Relaxed structures from a DFT study of P on N's site at the threading mixed (a+c) dislocation in AlN (P63mc)

They can include metastable forms and reference structures, such as a clean host or a free molecule. Learned potentials proposed many of the starting structures, and made any amorphous part.

The defect in the dipole's cell (Al336N335P), relaxed in r2SCAN:
672
Lattice="18.421 -18.8895 1.8583 18.7425 18.8895 -2.6399 0 0 9.9566" pbc="T T T"
N 13.559 11.773 -1.589
N 18.231 9.01 -1.455
N 21.321 8.986 -1.515
N 22.902 11.659 -1.53
Al 27.489 7.243 -1.428
N 16.717 11.744 -1.386
N 19.843 11.696 -1.385
Al 25.942 9.86 -1.274
N 18.498 14.415 -1.182
N 21.573 14.376 -1.247
N 15.337 14.527 -1.225
Al 26.064 4.592 -1.085
Al 24.436 7.216 -1.095
Al 13.523 9.906 -1.075
Al 15.122 7.188 -0.964
Al 22.882 9.875 -0.992
Al 24.469 12.524 -1.008
Al 23.027 4.532 -0.871
Al 18.266 7.209 -0.865
Al 21.37 7.205 -0.91
Al 16.669 9.913 -0.883
Al 19.798 9.893 -0.862
N 20.398 17.098 -0.933
N 17.32 17.16 -0.897
Al 16.835 4.509 -0.791
Al 19.954 4.519 -0.779
Al 21.419 12.57 -0.792
Al 15.158 12.668 -0.811
Al 31.385 1.246 -0.705
Al 24.809 1.884 -0.74
Al 18.32 12.598 -0.73
Al 34.477 0.976 -0.625
Al 18.668 1.82 -0.595
Al 21.746 1.827 -0.643
Al 17.01 15.339 -0.51
Al 20.095 15.285 -0.528
N 31.876 4.68 -0.318
Al 18.919 18.013 -0.225
Al 9.438 0.451 -0.058
Al 33.411 3.702 -0.101
N 7.096 4.414 0.001
Al 6.55 0.778 0.074
Al 3.493 0.867 0.088
Al 13.176 -3.682 0.23
N 28.988 4.648 0.3
N 8.839 7.096 0.323
Al 5.429 3.537 0.405
N 10.378 4.264 0.501
N 27.441 7.257 0.451
N 10.418 9.899 0.504
N 8.722 -4.665 0.637
Al 8.619 3.429 0.62
N 25.902 9.886 0.611
Al 11.77 -6.371 0.704
Al 30.558 3.873 0.715
Al 7.195 6.206 0.715
N 11.971 7.101 0.693
N 7.177 -7.272 0.794
Al 30.355 -6.304 0.805
N 26.049 4.57 0.796
N 24.415 7.218 0.792
N 13.574 9.865 0.839
Al 29.022 6.406 0.864
N 15.144 7.161 0.948
N 22.857 9.891 0.9
N 24.42 12.563 0.878
Al 10.26 -9.018 0.968
Al 10.275 -3.871 0.999
N 32.696 -1.507 0.983
N 27.924 1.968 1.04
N 13.678 4.402 0.981
N 23.036 4.517 1.021
N 18.276 7.2 1.038
N 21.367 7.203 0.985
Al 27.477 9.011 1.03
N 16.684 9.905 1.025
N 19.791 9.901 1.037
N 16.856 4.484 1.116
N 19.97 4.505 1.12
Al 10.364 6.116 1.07
N 21.388 12.597 1.104
N 15.201 12.653 1.103
Al 8.75 -6.413 1.204
N 5.829 -4.574 1.181
P 30.082 -3.946 1.227
N 29.557 -0.502 1.249
N 31.412 1.416 1.195
N 24.843 1.845 1.16
N 18.315 12.614 1.173
N 28.418 -3.344 1.33
N 34.504 1.059 1.285
N 12.496 1.61 1.336
N 15.598 1.76 1.312
N 18.69 1.8 1.306
N 21.771 1.808 1.257
Al 27.621 3.755 1.341
Al 25.985 6.353 1.285
Al 11.955 8.949 1.252
Al 32.415 -3.271 1.408
N 23.57 -0.888 1.435
N 26.606 -0.787 1.374
Al 13.563 6.243 1.449
Al 24.416 8.988 1.369
N 20.06 15.321 1.372
N 17.017 15.357 1.395
N 7.795 -1.968 1.51
N 20.502 -0.904 1.491
Al 22.931 6.311 1.531
Al 15.114 8.972 1.523
Al 13.621 11.651 1.52
N 4.731 -1.835 1.629
N 11.317 -1.331 1.636
N 14.345 -0.995 1.631
N 17.426 -0.918 1.551
Al 12.155 3.435 1.554
Al 24.608 3.648 1.598
Al 16.728 6.296 1.62
Al 19.847 6.307 1.639
Al 18.243 8.999 1.621
Al 21.345 8.987 1.568
Al 22.925 11.651 1.559
N 22.323 -14.388 1.724
N 19.206 -14.34 1.735
Al 7.39 -3.749 1.739
N 19.23 -3.612 1.725
N 22.318 -3.612 1.678
N 25.44 -3.578 1.686
Al 34.303 -0.757 1.678
Al 31.311 -0.49 1.731
Al 15.32 3.576 1.725
Al 21.545 3.614 1.726
Al 16.739 11.7 1.678
Al 19.854 11.678 1.695
N 18.879 18.053 1.673
N 20.938 -6.317 1.846
N 9.411 0.483 1.804
Al 26.449 1.032 1.795
Al 29.56 1.389 1.844
Al 18.45 3.609 1.77
N 33.386 3.794 1.773
Al 21.574 14.353 1.839
N 16.152 -14.273 1.883
N 20.934 -11.687 1.871
N 24.083 -11.734 1.936
N 19.432 -8.992 1.946
N 22.553 -9.019 1.92
N 17.842 -6.308 1.944
N 24.069 -6.319 1.864
N 16.167 -3.634 1.85
Al 20.269 0.908 1.942
Al 23.354 0.927 1.875
Al 15.452 14.429 1.885
Al 18.516 14.384 1.903
Al 18.833 -17.981 1.976
N 17.837 -11.646 1.968
N 27.256 -6.249 2.038
Al 4.406 -3.644 2.006
Al 28.238 -1.573 1.958
N 6.56 0.818 1.963
Al 14.121 0.832 2.011
N 3.513 0.896 1.986
Al 17.188 0.896 1.979
Al 33.03 2.015 2.033
N 16.346 -8.979 2.12
N 25.705 -9.023 2.051
N 13.151 -3.758 2.096
Al 22.079 -1.794 2.126
Al 25.158 -1.745 2.081
Al 20.383 17.072 2.146
Al 20.73 -15.298 2.228
N 14.773 -11.606 2.238
N 14.78 -6.341 2.175
Al 19.003 -1.801 2.18
Al 11.17 0.521 2.186
Al 17.319 17.121 2.182
Al 17.661 -15.261 2.302
Al 20.8 -4.506 2.339
Al 23.91 -4.493 2.324
Al 15.939 -1.825 2.272
Al 9.487 -1.492 2.344
Al 6.347 -1.018 2.298
N 5.454 3.572 2.312
Al 22.475 -12.615 2.43
N 13.271 -8.971 2.439
Al 17.733 -4.506 2.434
Al 27.092 -4.392 2.361
Al 12.896 -1.969 2.394
Al 3.249 -0.925 2.366
Al 19.375 -12.581 2.451
Al 20.986 -9.901 2.502
Al 24.11 -9.924 2.549
Al 19.405 -7.199 2.504
Al 22.51 -7.208 2.462
N 8.635 3.437 2.51
N 30.417 3.73 2.487
Al 16.32 -12.537 2.636
Al 17.903 -9.879 2.609
Al 25.665 -7.18 2.555
N 11.718 -6.34 2.582
Al 14.716 -4.552 2.644
N 7.225 6.224 2.624
N 11.731 -11.593 2.652
Al 16.346 -7.202 2.68
N 30.537 -6.362 2.724
Al 8.191 1.593 2.666
Al 5.111 1.743 2.676
Al 2.03 1.802 2.684
N 28.958 6.376 2.744
Al 27.248 -9.954 2.771
N 10.21 -8.992 2.848
N 10.148 -3.656 2.77
Al 31.961 4.623 2.797
N 8.857 8.93 2.829
Al 14.843 -9.853 2.87
N 27.427 8.989 2.913
Al 13.3 -12.481 3.024
Al 13.299 -7.207 3.002
Al 28.836 -7.166 2.963
N 10.419 6.121 2.993
N 8.694 -6.358 3.082
Al 11.705 -4.553 3.1
Al 7.099 4.375 3.064
N 27.524 3.676 3.209
N 25.932 6.32 3.171
N 11.982 8.953 3.17
Al 11.793 -9.852 3.255
N 32.452 -3.404 3.259
N 24.377 8.973 3.257
Al 10.268 -7.247 3.446
Al 30.856 -4.479 3.359
N 12.14 3.446 3.448
Al 29.083 4.632 3.413
N 13.588 6.236 3.36
N 22.892 6.287 3.424
Al 8.807 7.085 3.384
N 15.115 8.997 3.434
N 13.595 11.746 3.425
N 22.904 11.658 3.448
N 24.548 3.604 3.488
N 16.72 6.29 3.525
N 19.822 6.292 3.538
N 18.237 9.002 3.523
N 21.323 8.983 3.463
N 7.291 -3.663 3.604
N 34.269 -0.751 3.569
N 31.328 -0.553 3.603
N 15.299 3.558 3.632
N 21.499 3.584 3.624
Al 10.419 4.293 3.586
Al 27.487 7.244 3.551
Al 10.382 9.897 3.572
N 16.739 11.724 3.586
N 19.849 11.693 3.593
N 26.417 0.966 3.692
N 29.526 1.297 3.728
N 18.417 3.586 3.673
Al 25.942 9.86 3.705
N 21.574 14.376 3.734
Al 8.843 -4.624 3.755
N 20.227 0.875 3.842
N 23.311 0.887 3.775
Al 11.951 7.116 3.752
N 18.499 14.411 3.807
N 15.367 14.466 3.784
N 18.855 -17.947 3.879
Al 7.228 -7.256 3.892
N 4.343 -3.597 3.897
N 28.251 -1.729 3.874
N 14.094 0.798 3.906
N 17.153 0.864 3.878
N 33.023 2.046 3.915
Al 26.066 4.585 3.895
Al 24.437 7.213 3.884
Al 13.52 9.904 3.925
N 22.043 -1.83 4.024
N 25.134 -1.795 3.975
Al 13.655 4.446 4.043
Al 15.123 7.184 4.019
Al 22.883 9.874 3.987
Al 24.47 12.524 3.971
N 20.395 17.096 4.048
N 20.749 -15.27 4.131
N 18.961 -1.836 4.078
Al 32.685 -1.647 4.067
N 11.151 0.552 4.06
Al 27.889 2.027 4.143
Al 23.032 4.526 4.107
Al 18.269 7.205 4.115
Al 21.372 7.202 4.069
Al 16.676 9.903 4.098
Al 19.8 9.891 4.118
N 17.31 17.14 4.084
N 17.67 -15.221 4.198
N 20.768 -4.531 4.237
N 23.894 -4.523 4.223
N 15.897 -1.864 4.167
N 9.43 -1.384 4.246
N 6.29 -0.963 4.2
Al 24.83 1.861 4.237
Al 16.836 4.507 4.189
Al 19.957 4.517 4.2
Al 15.182 12.624 4.178
Al 21.42 12.57 4.188
N 19.375 -12.56 4.348
N 22.488 -12.594 4.332
Al 5.848 -4.598 4.28
N 17.688 -4.536 4.326
N 27.124 -4.447 4.292
N 12.876 -2.025 4.273
N 3.198 -0.878 4.266
Al 29.572 -0.531 4.33
Al 31.395 1.23 4.292
Al 21.756 1.823 4.335
Al 18.325 12.592 4.252
N 20.979 -9.894 4.401
N 19.377 -7.209 4.4
N 22.495 -7.219 4.366
Al 26.638 -0.801 4.438
Al 34.495 0.99 4.364
Al 12.498 1.676 4.407
Al 15.584 1.79 4.388
Al 18.672 1.818 4.383
N 16.304 -12.509 4.522
N 17.881 -9.871 4.501
N 24.12 -9.923 4.457
N 25.661 -7.205 4.469
N 14.653 -4.588 4.528
Al 23.565 -0.871 4.517
Al 16.986 15.321 4.48
Al 20.089 15.282 4.455
Al 17.374 -17.027 4.597
N 16.301 -7.215 4.568
Al 7.744 -2.045 4.611
Al 17.412 -0.894 4.629
Al 20.488 -0.887 4.569
N 8.142 1.657 4.557
N 1.987 1.844 4.583
N 5.071 1.79 4.576
Al 22.307 -3.596 4.747
Al 25.433 -3.557 4.733
Al 4.705 -1.868 4.708
Al 11.29 -1.212 4.733
Al 14.334 -0.953 4.707
N 31.882 4.693 4.661
Al 19.246 -14.369 4.818
Al 22.345 -14.416 4.797
N 14.804 -9.856 4.755
Al 19.219 -3.595 4.803
Al 18.906 18.006 4.753
N 13.255 -12.489 4.902
Al 20.948 -11.697 4.95
N 13.24 -7.233 4.886
N 28.836 -7.153 4.859
Al 20.929 -6.303 4.923
Al 24.045 -6.302 4.938
Al 16.168 -3.608 4.936
Al 9.439 0.45 4.92
Al 33.411 3.707 4.878
Al 16.212 -14.305 4.977
Al 24.076 -11.746 5.004
Al 19.443 -8.989 5.027
Al 22.545 -9.015 4.993
Al 17.848 -6.295 5.027
N 11.619 -4.632 4.968
Al 28.63 -3.459 4.966
N 7.098 4.414 4.98
Al 17.873 -11.657 5.054
N 11.744 -9.871 5.136
Al 25.677 -9.023 5.116
Al 27.19 -6.251 5.111
Al 6.553 0.778 5.052
Al 3.497 0.867 5.067
Al 16.373 -8.976 5.209
N 30.502 -4.311 5.175
Al 13.178 -3.682 5.208
Al 14.828 -11.624 5.33
N 10.208 -7.276 5.325
Al 14.801 -6.32 5.269
N 28.973 4.663 5.272
N 8.838 7.098 5.301
Al 5.431 3.537 5.383
N 27.437 7.263 5.43
Al 13.315 -8.982 5.533
N 10.379 4.267 5.48
N 10.411 9.914 5.483
N 8.722 -4.665 5.615
Al 8.62 3.43 5.598
N 25.899 9.889 5.589
Al 11.77 -6.371 5.682
Al 30.396 -6.172 5.65
Al 30.549 3.915 5.681
Al 7.195 6.206 5.692
N 11.968 7.112 5.671
Al 11.788 -11.618 5.751
N 7.178 -7.272 5.772
N 26.046 4.573 5.775
Al 29.016 6.417 5.846
N 24.412 7.22 5.77
N 13.529 9.928 5.834
Al 10.259 -9.017 5.946
N 15.132 7.182 5.929
N 22.854 9.893 5.878
N 24.416 12.565 5.858
Al 10.276 -3.871 5.978
N 32.632 -1.628 5.966
N 27.926 1.973 6.026
N 13.677 4.408 5.96
N 23.032 4.521 5.998
Al 10.363 6.12 6.048
N 18.272 7.206 6.018
N 21.364 7.206 5.963
Al 27.474 9.015 6.01
N 16.674 9.918 6.003
N 19.785 9.905 6.016
N 24.835 1.853 6.131
N 16.852 4.491 6.095
N 19.967 4.508 6.099
N 21.379 12.598 6.084
N 15.166 12.653 6.082
Al 8.749 -6.412 6.182
N 5.829 -4.575 6.16
Al 32.228 -3.466 6.183
N 29.537 -0.532 6.205
N 31.423 1.362 6.188
N 21.768 1.811 6.234
Al 11.938 8.963 6.235
N 18.295 12.616 6.153
N 26.579 -0.772 6.318
N 34.495 1.02 6.267
N 12.496 1.612 6.314
N 15.598 1.762 6.29
N 18.688 1.802 6.284
Al 27.62 3.761 6.322
Al 25.982 6.356 6.263
Al 24.413 8.99 6.347
N 23.559 -0.884 6.413
Al 13.559 6.251 6.428
Al 13.522 11.771 6.448
N 20.028 15.319 6.353
N 16.921 15.35 6.38
N 17.333 -16.991 6.496
N 7.795 -1.968 6.489
N 17.424 -0.916 6.528
N 20.497 -0.902 6.468
Al 12.155 3.438 6.532
Al 22.928 6.314 6.509
Al 15.091 9.007 6.496
Al 21.34 8.991 6.547
Al 22.919 11.654 6.538
N 22.296 -3.613 6.649
N 25.359 -3.581 6.625
N 4.73 -1.836 6.608
N 11.317 -1.331 6.615
N 14.345 -0.994 6.609
Al 34.257 -0.813 6.643
Al 24.603 3.652 6.573
Al 16.721 6.306 6.597
Al 19.843 6.31 6.617
Al 18.233 9.007 6.599
N 22.324 -14.388 6.702
N 19.209 -14.338 6.714
Al 7.389 -3.749 6.718
N 19.222 -3.611 6.702
Al 31.286 -0.535 6.712
Al 15.318 3.58 6.703
Al 18.447 3.612 6.747
Al 21.542 3.617 6.704
N 33.389 3.779 6.748
Al 16.708 11.716 6.662
Al 19.841 11.684 6.673
N 18.854 18.047 6.651
N 20.934 -11.687 6.85
N 20.932 -6.318 6.825
N 24.052 -6.323 6.847
N 16.165 -3.633 6.828
N 28.35 -3.357 6.778
N 9.41 0.483 6.782
Al 26.433 1.036 6.755
Al 29.564 1.375 6.81
Al 15.275 14.448 6.803
Al 21.554 14.356 6.817
N 16.155 -14.27 6.863
N 24.081 -11.737 6.913
N 17.838 -11.645 6.946
N 19.431 -8.993 6.924
N 22.548 -9.023 6.897
N 17.84 -6.308 6.922
N 6.559 0.817 6.941
Al 20.266 0.91 6.919
Al 23.349 0.931 6.851
Al 18.46 14.389 6.873
Al 18.843 -17.978 6.957
N 25.693 -9.032 7.027
N 27.196 -6.279 7.012
Al 4.405 -3.644 6.986
Al 25.145 -1.748 7.043
Al 28.175 -1.538 6.971
Al 14.121 0.833 6.989
N 3.513 0.894 6.965
Al 17.187 0.898 6.957
Al 33.03 1.996 7.004
N 16.346 -8.978 7.098
N 13.15 -3.757 7.074
Al 22.069 -1.795 7.099
Al 20.366 17.072 7.122
Al 20.732 -15.297 7.207
N 14.775 -11.601 7.215
N 14.779 -6.34 7.153
Al 15.937 -1.824 7.249
Al 18.999 -1.801 7.157
Al 11.17 0.522 7.164
Al 17.28 17.119 7.152
Al 17.664 -15.256 7.284
Al 20.785 -4.506 7.316
Al 23.868 -4.494 7.3
Al 26.94 -4.426 7.319
Al 9.487 -1.491 7.322
Al 6.345 -1.019 7.276
Al 3.246 -0.926 7.345
N 5.453 3.571 7.29
Al 19.375 -12.581 7.43
Al 22.474 -12.617 7.408
N 13.271 -8.969 7.417
Al 22.498 -7.214 7.442
Al 17.728 -4.506 7.412
Al 12.896 -1.969 7.373
N 30.422 3.733 7.444
Al 20.983 -9.903 7.48
Al 24.103 -9.931 7.528
Al 19.401 -7.2 7.483
Al 25.635 -7.198 7.545
N 8.636 3.436 7.489
Al 16.32 -12.535 7.614
N 11.73 -11.59 7.631
Al 17.902 -9.879 7.588
N 11.717 -6.339 7.561
N 30.416 -6.14 7.574
Al 14.714 -4.552 7.623
Al 8.191 1.592 7.644
N 7.224 6.222 7.602
Al 27.243 -9.95 7.747
Al 16.344 -7.202 7.659
N 10.146 -3.655 7.749
Al 5.11 1.742 7.655
Al 2.026 1.799 7.662
N 28.961 6.375 7.725
Al 14.844 -9.851 7.848
N 10.208 -8.99 7.827
Al 31.967 4.614 7.772
Al 28.794 -7.118 7.876
N 27.428 8.989 7.892
Al 13.303 -12.471 8.005
Al 13.298 -7.206 7.981
Al 7.098 4.373 8.042
N 10.418 6.121 7.97
N 8.692 -6.357 8.061
Al 11.704 -4.552 8.079
N 32.134 -3.491 8.123
N 25.93 6.326 8.148
Al 11.792 -9.848 8.233
Al 30.364 -4.289 8.203
N 27.524 3.694 8.186
N 11.975 8.953 8.152
N 24.376 8.975 8.235
N 13.587 6.239 8.338
Al 10.266 -7.245 8.425
N 12.14 3.447 8.425
Al 29.095 4.628 8.394
N 22.889 6.292 8.402
Al 8.805 7.082 8.362
N 15.115 9.004 8.402
N 34.213 -0.783 8.532
N 24.54 3.618 8.464
N 16.719 6.294 8.501
N 19.819 6.296 8.516
Al 10.367 9.895 8.539
N 7.286 -3.663 8.583
N 31.279 -0.548 8.587
N 15.298 3.56 8.61
N 21.495 3.588 8.602
Al 10.418 4.292 8.563
Al 8.84 -4.622 8.734
N 26.379 1.014 8.658
N 29.524 1.336 8.701
N 18.415 3.588 8.65
Al 11.949 7.115 8.732
N 28.12 -1.487 8.838
N 20.221 0.877 8.819
N 23.298 0.896 8.753
N 18.853 -17.954 8.858
Al 7.225 -7.254 8.871
N 4.331 -3.598 8.876
N 14.093 0.799 8.884
N 17.15 0.865 8.856
N 33.02 2.043 8.884
N 22.023 -1.828 9.001
N 25.101 -1.779 8.954
Al 32.604 -1.673 9.026
N 11.149 0.553 9.039
Al 13.654 4.447 9.021
N 20.748 -15.272 9.11
N 15.893 -1.864 9.145
N 18.954 -1.835 9.056
Al 27.876 2.044 9.108
N 17.668 -15.231 9.179
N 20.749 -4.532 9.216
N 23.837 -4.52 9.209
N 26.893 -4.47 9.205
N 9.428 -1.384 9.224
N 6.285 -0.963 9.179
N 3.187 -0.879 9.245
N 19.374 -12.563 9.327
N 22.487 -12.596 9.311
N 22.488 -7.224 9.346
Al 5.84 -4.596 9.259
N 17.681 -4.537 9.305
N 12.874 -2.024 9.251
Al 29.538 -0.474 9.332
N 20.977 -9.897 9.38
N 24.116 -9.927 9.436
N 19.374 -7.212 9.379
Al 28.331 -3.282 9.362
Al 26.553 -0.715 9.438
Al 12.497 1.676 9.385
Al 15.582 1.791 9.366
N 16.304 -12.514 9.501
N 17.879 -9.873 9.48
N 16.299 -7.216 9.547
N 25.649 -7.215 9.459
N 14.65 -4.588 9.506
Al 20.477 -0.884 9.548
Al 23.538 -0.864 9.492
N 8.139 1.657 9.535
Al 17.365 -17.042 9.573
Al 7.741 -2.044 9.589
Al 17.408 -0.893 9.608
N 1.981 1.842 9.561
N 5.067 1.789 9.554
N 27.271 -9.965 9.663
N 14.804 -9.858 9.734
Al 22.276 -3.592 9.732
Al 25.351 -3.549 9.73
Al 4.697 -1.867 9.686
Al 11.288 -1.212 9.711
Al 14.331 -0.952 9.686
Al 19.244 -14.373 9.796
Al 22.344 -14.417 9.776
N 28.83 -7.158 9.801
Al 19.209 -3.595 9.784
N 13.258 -12.493 9.882
Al 20.947 -11.7 9.928
N 13.24 -7.234 9.864
Al 20.924 -6.304 9.902
Al 24.035 -6.302 9.914
N 11.618 -4.633 9.946
Al 16.164 -3.608 9.915
Al 16.211 -14.312 9.954
Al 17.872 -11.66 10.033
Al 24.075 -11.748 9.983
Al 19.441 -8.99 10.006
Al 22.543 -9.017 9.972
Al 17.845 -6.296 10.006
N 11.745 -9.872 10.114
Al 25.673 -9.026 10.097
Al 27.175 -6.222 10.073
Al 16.373 -8.977 10.188
Al 14.8 -6.321 10.248
Al 14.829 -11.626 10.31
N 10.208 -7.276 10.304
Al 13.315 -8.983 10.512
Al 11.792 -11.62 10.729
N 17.322 -17.001 11.47
